DFT results

[DFT (r2SCAN)] tetragonal IrPdZn5 in No. 123: resistivity times mean free path along worst axis = 12.7 ×10⁻¹⁶ Ω m²